Computed values

| Compound | Case | Functional | Remark | Log10 of the equilibrium fractional coverage by the intact molecule, ignoring reactions (250 °C) |
|---|---|---|---|---|
| NH₂-terminated α-cristobalite SiO₂(101) (4.9 NH₂/nm²) | MoCl5 adsorbed, 1.63 nm² cell, gas at 10 Pa | transition-state theory on r2SCAN+rVV10 | not checked against measurements; the slab has a lower form; the surface is metastable, as it has a lower form | -0.2 |